DFT results

With r²SCAN+D3(BJ)-ATM, we obtain for cubic LiBC4As4 (P-43m, No. 215) (remark: without LO-TO splitting) a highest Γ-point phonon frequency of 1358 1/cm.

With DFT (r2SCAN), we obtain for orthorhombic NbSi2 (Cmcm, No. 63) (under biaxial strain of -1.2% in the (001) plane) an a of 3.499 Å, a b of 14.09 Å, a unit-cell edge length c of 3.595 Å, a D_calc of 5.588 g/cm³, an average nearest-neighbor distance of 2.510 Å and a shortest Nb nearest-neighbour distance of 2.618 Å. Experimentally, unstrained NbSi2 (CrSi2 type, P6222) has a density of 5.65 g/cm³ (from lattice parameters).